crystal  space group  case  method  remark  result
SiH₂Cl₂* → SiH₂Cl* + Cl* step on Si-terminated NbSi₂(10-12) at a N(CH₃)₂ precoverage of 3.9 nm⁻²  -  surface cell area 1.53 nm²  harmonic transition-state theory on RPBE//rev-vdW-DF2  the surface itself rearranges; the barrier may be far too high, as the path may not begin at the reactant's lowest pose; the layer rearranges into a higher form than its reference, and a lower one may exist; getting through the layer probably has a higher barrier; the saddle is mainly another motion than the bond's breaking; further bonds break past the saddle  log10 of the backward rate constant in s⁻¹ (300 °C, per site at unit coverages) 6.5
reaction C2* → 2 C* on Al-terminated D023-ZrAl3(110)  -  -  RPBE//rev-vdW-DF2  -  activation barrier from the adsorbed reactant 1.70 eV
HfO₄Si  I4₁/amd, No. 141  antisite Si on the Hf sublattice paired with a vacancy on the O sublattice (SiHf–VO), charge -1, spin 1/2, about C1 symmetry, nucleus: O with 2 Si at 1.66 to 1.74 Å and 1 Hf at 2.30 Å, 1.74 Å from the atom with the most spin  DD-PBE0 on HSE06 geometries  -  isotropic ¹⁷O hyperfine coupling a -57.1 MHz; axial ¹⁷O hyperfine coupling b (A∥ = a + 2b) -7.12 MHz; quadrupole coupling eQVzz/h of ¹⁷O -5.12 MHz; net spin on the atom (in its Voronoi cell) 0.043 electrons
a-In–Ga–Zn–O with cation ratio In:Ga:Zn = 3:2:1  -  O atom (bonded to 2 In and 1 Ga at 1.86 to 2.20 Å), quenched sample no. 7, free of defects  HSE06 on r2SCAN geometries  such values missed their lab check; a learned potential made the glass  quadrupole coupling C_Q of ¹⁷O -3.57 MHz